With r2SCAN+rVV10, we obtain for a rearranged configuration of the OH-covered amorphous Al2O3 surface after exchange of 5.4 OH groups per nm² for Br (1.11 nm² cell) (remark: a rebuilt layer, which a real surface needn't reach; from a provisional projection; one patch of a glass that a learned potential made) an initial-state average ICOHP of the back bonds to O left unbroken, for surface Al that gains 1 added Br neighbours of -5.41 eV and a bond-averaged ICOHP for intact back bonds from surface Al with 1 added Br to neighboring O, after modification of -5.31 eV.
With r2SCAN+rVV10, we obtain for the surface obtained by adsorbing 1.7 HCl per nm² on the bare (111) face of bixbyite-structured In2O3 (1.78 nm² cell) (remark: from a provisional projection) an initial-state average ICOHP of the back bonds to O left unbroken, for surface In that gains 1 added Cl neighbours of -3.83 eV and a bond-averaged ICOHP for intact back bonds from surface In with 1 added Cl to neighboring O, after modification of -3.50 eV.
With r2SCAN+rVV10, we obtain for hydroxylated β-Ga2O3(010), with 5.8 terminal OH and 5.8 bridging OH per nm², after replacing 0.7 OH per nm² by Br (1.37 nm² cell) (remark: from a provisional projection) an initial-state average ICOHP of the back bonds to O left unbroken, for surface Ga that gains 1 added Br neighbours of -4.88 eV and a bond-averaged ICOHP for intact back bonds from surface Ga with 1 added Br to neighboring O, after modification of -4.77 eV.
Calculations on an a-HfO2 surface after ligand exchange of 1.7 OH/nm² by F, starting from 6.7 OH/nm² (1.20 nm² cell) with r2SCAN+rVV10 (remark: from a provisional projection; one patch of a glass that a learned potential made) yield an initial-state average ICOHP of the back bonds to O left unbroken, for surface Hf that gains 1 added F neighbours of -4.28 eV and a bond-averaged ICOHP for intact back bonds from surface Hf with 1 added F to neighboring O, after modification of -4.31 eV.
Calculations on rutile TiO2 with 0.9 substitutions per nm² (2 Cl for one O) on its originally clean (110) facet (1.15 nm² cell) with r2SCAN+rVV10 (remark: a rebuilt layer, which a real surface needn't reach; from a provisional projection; sensitive to the slab's thickness) yield an initial-state average ICOHP of the back bonds to O left unbroken, for surface Ti that gains 1 added Cl neighbours of -3.94 eV and a bond-averaged ICOHP for intact back bonds from surface Ti with 1 added Cl to neighboring O, after modification of -4.34 eV.
Calculations on w-ZnO(10-10) (wurtzite) following HBr adsorption on the clean surface to θ = 1.5 nm⁻² (1.34 nm² cell) with r2SCAN+rVV10 (remark: from a provisional projection) yield an initial-state average ICOHP of the back bonds to O left unbroken, for surface Zn that gains 1 added Br neighbours of -2.41 eV and a bond-averaged ICOHP for intact back bonds from surface Zn with 1 added Br to neighboring O, after modification of -1.96 eV.
Calculations on free-OH-terminated a-SiO2 with 4.1 HF/nm² adsorbed (rearranged structure) (1.45 nm² cell) with r2SCAN+rVV10 (remark: a rebuilt layer, which a real surface needn't reach; from a provisional projection; one patch of a glass that a learned potential made) yield an average ICOHP per intact Si–O backbond prior to modification, for raised surface Si coordinated to 1 added F of -8.87 eV and an average ICOHP(Si–O) after modification over the back bonds that remain intact for a lifted surface Si bound to 1 added F of -8.99 eV.
With r2SCAN+rVV10, we obtain for initially bare m-ZrO2(-111) after adsorption of 10.5 HCl/nm² (1.33 nm² cell) (remark: a rebuilt layer, which a real surface needn't reach; from a provisional projection) an initial-state average ICOHP of the back bonds to O left unbroken, for surface Zr that gains 1 added Cl neighbours of -4.08 eV and a bond-averaged ICOHP for intact back bonds from surface Zr with 1 added Cl to neighboring O, after modification of -4.10 eV.
With r2SCAN+rVV10, we obtain for hydroxylated hexagonal La2O3(0001) (rearranged, surface OH) with 6.7 HCl/nm² adsorbed (1.20 nm² cell) (remark: a rebuilt layer, which a real surface needn't reach; from a provisional projection) an initial-state average ICOHP of the back bonds to O left unbroken, for surface La that gains 1 added Cl neighbours of -3.22 eV and a bond-averaged ICOHP for intact back bonds from surface La with 1 added Cl to neighboring O, after modification of -3.46 eV.
Calculations on initially bare amorphous InGaZnO4, after replacing 6.0 O per nm² by 2 Cl each (1.16 nm² cell) with r2SCAN+rVV10 (remark: a rebuilt layer, which a real surface needn't reach; from a provisional projection; one patch of a glass that a learned potential made) yield an average ICOHP per intact Ga–O backbond prior to modification, for raised surface Ga coordinated to 3 added Cl of -4.63 eV and an average ICOHP(Ga–O) after modification over the back bonds that remain intact for a lifted surface Ga bound to 3 added Cl of -4.89 eV.